Q: What does r2SCAN give for tetragonal Ti4Cr2AlSn (P-4m2, tetragonal)?
A: The modulus of elasticity in shear is 59 GPa and the Young modulus is 149 GPa.

Q: What does r2SCAN give for orthorhombic Ca2Sc2O5 (Pnma, orthorhombic)?
A: The net spin moment is 0.0 μ_B/atom.

Task: estimate the r2SCAN result for tetragonal Sc2Ta2N (P4/nmm, tetragonal).
Answer: ρ_calc 9.31 g/cm3, signed distance to the hull of all other phases (positive above) 52 meV/atom, atomisation energy per atom 6.58 eV atom⁻¹ and N(EF) 0.76 per eV per atom

Q: What does r2SCAN give for triclinic Cu6RuO8 (P-1, triclinic)?
A: The ρ_calc is 6.05 g/cm3 and the atomisation energy per atom is 4.29 eV atom⁻¹.

Q: What does r²SCAN+rVV10 give for berndtite (SnS2) (P-3m1, trigonal)?
A: The vacuum potential step across an isolated monolayer is 0.00 eV.

Q: What does r2SCAN give for tetragonal Be3In2O4 (I-4m2, tetragonal)?
A: The formation energy is -2.1 eV atom⁻¹.

Task: estimate the r2SCAN result for orthorhombic Ba4CoS5 (Pnma, orthorhombic).
Answer: formation energy -2.0 eV atom⁻¹

Q: What does r2SCAN give for trigonal MnCoNi2Ge2 (P-3m1, trigonal)?
A: The formation energy is -0.2 eV atom⁻¹.